Calculated properties

At the r2SCAN+rVV10 level, bismuth scandium telluride (BiSc3Te2) [I4/mmm, No. 139] shows an E_form of -1.16 eV/atom.

At the r2SCAN+rVV10 level, strontium calcium tin sulfide (Sr2CaSnS4) [P2/m, No. 10] shows an E_form of -1.94 eV/atom.

According to r2SCAN meta-GGA, magnesium platinum silicide (MgPt2Si) [Cmcm, No. 63] has an E_form of -0.83 eV/atom.

At the r2SCAN+rVV10 level, K2LiAsI6 [R-3, No. 148] shows an E_form of -0.99 eV/atom.

According to r2SCAN+rVV10, CsInSnBr4 [I4mm] has an E_form of -1.10 eV/atom.

According to r2SCAN meta-GGA, calcium neptunium nitride (Ca2NpN3) [C2/m, No. 12] has an E_form of -1.47 eV/atom.

At the r2SCAN meta-GGA level, ScPtP [P-6m2] shows an E_form of -1.34 eV/atom.

At the r2SCAN meta-GGA level, potassium thallium tin oxide (K2Tl2SnO6) [C2/m, No. 12] shows an E_form of -1.37 eV/atom.

At the r2SCAN+rVV10 level, copper palladium chloride (Cu5PdCl12) [P-1, No. 2] shows an E_form of -0.78 eV/atom.

According to r2SCAN meta-GGA, Ca2Pd2Ga3 [C2/m] has an E_form of -0.72 eV/atom.

At the r2SCAN+U level, BaLaFeO4 [Pnma] shows an E_form of -2.88 eV/atom.

According to r2SCAN+U, CuNi2Ti3(PO4)6 [P1, No. 1] has an E_form of -2.47 eV/atom.

According to r2SCAN meta-GGA, intermetallic Mg3Cu2Zn9 [Immm, No. 71] has an E_form of -0.08 eV/atom.

According to r2SCAN meta-GGA, calcium gold aluminum silicide (Ca2Au3Al4Si2) [Cmmm, No. 65] has an E_form of -0.62 eV/atom.

According to r2SCAN meta-GGA, intermetallic CoNi14Ru [Amm2, No. 38] has an E_form of 0.04 eV/atom.

At the r2SCAN+rVV10 level, ZrSe2IBr [P-1, No. 2] shows an E_form of -1.17 eV/atom.